When Fe substituting for Co (site 1 of 3) in Co3Pt3Cu (space group R3m) (16.7% Fe) is calculated with DFT-r2SCAN, the lattice constant a is 2.674 Å, the lattice constant c is 45.40 Å, the mean distance from the doped site to its 12 nearest neighbours is 2.641 Å and the change in volume per atom is 0.547 %.